At the r2SCAN level, Mo diffusion along the Σ5 (210)[001] symmetric tilt grain boundary in fcc Ir (remark: this method missed its lab check) shows a ΔE_sub of Mo relative to the most stable Mo state there of 0.00 eV, a relative energy of the substitutional Mo–vacancy pair on Ir sites, referenced to the most stable Mo state there of 1.26 eV and a relative energy of the Mo interstitial or interstitialcy, referenced to the most stable Mo state there of 1.92 eV.